Computed values

HSE06 gives ordered Hf₀.₅Ti₀.₅O₂ [I-4m2, tetragonal] a computed band gap of 3.79 eV. Experimentally, Hf0.5Ti0.5O2 (orthorhombic, Pbcn) has an optical gap of 3.42 eV (film, annealed, indirect allowed transition, XPS Hf:Ti 0.38:0.62, optical absorption).
HSE06@PBE gives BaSr₂P₂O₈ [R-3m, rhombohedral] (+4.5% (0001) biaxial strain) a computed smallest direct gap of 6.742 eV.
HSE06 gives Sn₂ScTaO₆ [Fm-3m, cubic] (pressure: 10 GPa) a computed smallest direct gap of 2.712 eV.
PBEsol predicts that Ba₂CuWO₆ [Fm-3m, cubic] (shear strain of +3.6% between the [110] and [001] directions) (remark: doubtful) has a density of states within about 0.2 eV of the Fermi level of 0.211 states/eV per atom, a largest spin moment on one atom of 0.610 μB and an energy relative to the unstrained cell of 4.325 meV/atom.